{"compound": "Sn2Ge2Se2STe", "space_group": "#6", "method": "PBEsol", "remark": "doubtful: it includes the strain energy of another functional's geometry", "energy relative to the composition-weighted average of Sn2Ge2Se3Te and Sn2Ge2S3Te in their Pm forms [meV per atom]": -0.910}